Computed values

hexagonal Ge1 Ru6 Si2 (P-62m), in the unit cell of Pd6GeSi2 | optB86b-vdW+SOC | calculated band-gap energy 0.00 eV
cubic Os1 Sn1 (P213) | SOGGA11-X (remark: doubtful) | calculated band-gap energy 2.14 eV